First-principles data

At the HSE06 level, CNa2O7SiSn in P21/m shows a calculated direct gap Eg^dir of 5.24 eV, a calculated Eg (with SOC) of 5.24 eV and a calculated min. direct gap (incl. SOC) of 5.24 eV.